Simulation summary

Formula, Case, Theory, Post-reaction bond distance R(Al-O) of the newly formed bond [Å]
α-cristobalite SiO₂(101) surface with 4.9 single silanol groups/nm², "reaction O-AlMe2* + AcOH → O-AlMe(OAc)* + CH4 (co-reactant's ligand exchange; following O-H* + AlMe3 → O-AlMe2* + CH4; the grafted Al is bonded to one O and one OH of the surface), 1.63 nm² surface cell", r²SCAN+rVV10, 1.89